Simulation summary

compound  case  method  remark  mean energy of the majority-spin S p level in the valence band (above the valence band edge) [eV]  bottom of the majority-spin S p level in the valence band (above the valence band edge) [eV]  top of the majority-spin S p level in the valence band (above the valence band edge) [eV]  filling of the majority-spin S p level in the valence band [%]  share on S of the majority-spin S p level in the valence band [%]
AlN:S (P63mc, [S] = 3.0×10²¹ cm⁻³, 6.25% of N sites)  periodic array of neutral dopants, at the undoped r2SCAN lattice, no spin-orbit coupling  HSE06 on r2SCAN geometries  not checked against measurements  -0.05  -0.11  0.090  100  29